First-principles data

## gaseous ZnH(hmds)⁺, doublet, cation of: (bis(trimethylsilyl)amido)hydridozinc
ωB97X-D3(BJ) results
centre-to-ligand Zn–H distance: 1.512 Å
R_Zn–N: 1.914 Å
angle H-Zn-N: 180 °

## low-density a-InGaZnO₄ (ρ = 5.53 g/cm³), O atom (bonded to 1 Ga and 2 Zn; 3.84 Å from the defect) at an O vacancy holding two H (charge +2; as one H on metal and a hydroxyl; the missing O was bonded to 2 In and 1 Zn; nearest metals In at 2.1 Å, In at 2.1 Å, Zn at 2.6 Å, Zn at 3.6 Å and Zn at 3.6 Å)
LAK on r2SCAN geometries results
remark: such values missed their lab check; a learned potential made the glass
¹⁷O quadrupole coupling constant (C_Q): 4.20 MHz

## gas-phase reaction TaEt5 + HF → TaEt4F + C2H6
transition-state theory on PBE0-D3(BJ) results
remark: not checked against measurements; the reactants first form a complex; the barrier from the reactants' complex may be much higher
log10 of the pseudo-first-order rate coefficient (s⁻¹) at 200 °C under 100 Pa of the co-reactant: 2.6
log10 of the pseudo-first-order rate coefficient (s⁻¹) at 300 °C under 100 Pa of the co-reactant: 2.6
log10 of the pseudo-first-order rate coefficient (s⁻¹) at 400 °C under 100 Pa of the co-reactant: 2.5

## amorphous indium zinc oxide with an atomic In:Zn ratio of 1:1, O atom (bonded to 2 In and 2 Zn; 2.84 Å from the defect) at an O vacancy holding two H (charge +2; as one H on metal and a hydroxyl; the missing O was bonded to 2 In and 1 Zn; nearest metals Zn at 1.9 Å, In at 2.0 Å, In at 2.3 Å, In at 3.2 Å and In at 3.4 Å)
LAK on r2SCAN geometries results
remark: such values missed their lab check; a learned potential made the glass; the sign means little, as η is near 1
¹⁷O quadrupole coupling constant (C_Q): 1.57 MHz

## unpassivated MgO(100) surface, reaction Mg* + HCOOH(g) → Mg(HCOO)* + H* (on O) at a top Mg atom (originally bonded to 5 O), 1.41 nm² cell
RPBE//r2SCAN+rVV10 results
remark: not checked against measurements
reaction energy for uptake of the ligand: -0.78 eV

## gas-phase dissociation FeCp(OH)⁺ → FeCp⁺ + OH
ωB97M-V//ωB97X-D3(BJ) results
remark: not checked against measurements; a ground state's spin is unsure; spin-contaminated
D(0 K): 3.17 eV

## gaseous GeH2(iBu), name: dihydrido(isobutyl)germanium
binary-encounter-Bethe (BEB) theory on Hartree-Fock orbitals with an ωB97M-V threshold results
remark: not checked against measurements
maximum total electron ionization cross section σ_max: 15.0 Å²
electron energy at the peak of the ionisation cross section: 69 eV

## Si, S_Si center, charge +1, spin 1/2, about C3v symmetry, nucleus: Si with 4 Si at 2.35 to 2.37 Å, 3.76 Å from the atom with the most spin, mean of 6 alike
HSE06 results
remark: the isotropic part lacks core polarization
²⁹Si principal hyperfine coupling constant (smallest in magnitude): -8.71 MHz
²⁹Si principal hyperfine coupling constant (intermediate in magnitude): -9.36 MHz
largest-magnitude principal value of the ²⁹Si hyperfine tensor: -10.8 MHz

## gas-phase reaction HfCp2Cl2 + SiH(OSiH3)3 → HfHCp2Cl + SiCl(OSiH3)3, second reactant: a molecular model of a hydride; surface modeled: silica
ωB97X-D3(BJ) results
distance between the newly bonded Hf and H atoms in the first product: 1.83 Å
Mayer bond index for the Hf-H bond formed in the first product: 0.95
Hirshfeld charge of Hf in the first product: 0.45 e
r(Si–Cl) for the bond formed in the second product: 2.06 Å
Mayer bond order (MBO) of the newly formed Si–Cl bond in the second product: 1.12
q_Hirshfeld(Si) at the reaction site in the second product: 0.57 e

## Ru(0001), with a quarter layer of O in hcp hollows (2×2), surface Ru atom (bonded to O and 9 Ru, and to I of the adsorbate; 1.1 Å below the adsorbate-free surface's top heavy atom; one of 4 alike) beside reacted SiI4 (split into ISi (on O and Ru) and 3 × I (on Ru)), coverage 0.99 per nm²
r2SCAN+rVV10 results
remark: other products may be lower
bond length d(Ru-O): 2.04 Å
shortest Ru–Ru bond length: 2.60 Å
maximum Ru–Ru bond length: 2.85 Å
Ru–I bond length to the adsorbate: 2.79 Å

## gas-phase DEA channel HfCl₄(py) + e⁻ → Cl⁻ + HfCl₃(py), py: pyridine
r2SCAN-D4//ωB97X-D3(BJ) results
remark: not checked against measurements
thermochemical threshold at 0 K: 0.94 eV

## hydrogen-doped In₂O₃ (Ia-3) containing 9.5×10²⁰ cm⁻³ of substitutional H_O (2.08% of that sublattice), periodic array of neutral dopants, at the undoped r2SCAN lattice, no spin-orbit coupling
LAK on r2SCAN geometries results
remark: not checked against measurements
ratio of free-electron concentration to dopant concentration: 1